Simulation summary

Task: estimate the HSE06 ΔSCF on r2SCAN geometries result for a fluorine interstitial defect complexed with barium replacing hafnium (F_i–Ba_Hf) in baddeleyite-type HfO2 (charge -3, on the O site with 3 Hf at 2.04 to 2.14 Å, atom: Ba with 7 O at 2.39 to 2.65 Å and 1 F at 2.54 Å, part of the defect) (remark: such values missed their lab check, which had only other elements).
Answer: ΔEB(Ba 3d) relative to Ba_Hf (q = -2) -0.06 eV